First-principles data

CoSi in P213, #198, substrate-free layer, 0.76 nm thick, parallel to the (111) plane, 12 atomic layers, inequivalent faces, top face Co-terminated and cut 0.71 Å above the next Si layer, ordered F overlayer of 3 atoms/nm² on the top face, T = 300 K, transport along [10-1], projected onto atomic spheres
functional: r²SCAN
remark: magnetic here, unlike the bulk, perhaps spuriously; functionals differ widely on its moments
fraction of the ballistic conductance carried by layer 6 from the top (Si): 2.8 %
fraction of the ballistic conductance carried by layer 7 from the top (Co): 22.4 %
fraction of the ballistic conductance carried by layer 8 from the top (Si): 0.8 %
fraction of the ballistic conductance carried by layer 9 from the top (Co): 6.2 %
fraction of the ballistic conductance carried by layer 10 from the top (Si): 3.5 %
fraction of the ballistic conductance carried by layer 11 from the top (Co): 19.8 %